First-principles data

crystal  symmetry  method  low-frequency dielectric constant
silver hydrogen fluoride  R-3m  GGA-PBE  8.0